Calculated properties

With DFT-r2SCAN, we obtain for Rh8Cu [I4/mmm] (remark: doubtful: it includes the strain energy of another functional's geometry) a formation enthalpy of 0.1 eV per atom.